DFT results

- KLi6I7 in Cmc2_1, no. 36: r2SCAN+rVV10, for one domain at 0 K magnitude of d_33 along [001] 23.7 pC/N
- Cu2ZnCl4 in I-42m: r2SCAN+rVV10, for one domain at 0 K magnitude of d_33 along [001] 0.0 pC/N